Fe4Rh4Ni5 (space group P-1), neutral Fe-on-Rh antisite, 26-atom cell | PBEsol | density of states within about 0.4 eV of the Fermi energy: 1.116 states/eV per atom | spin polarization around the Fermi energy: -18.42 % | net spin magnetisation per cell: 34.67 μB | maximum local spin moment: 2.870 μB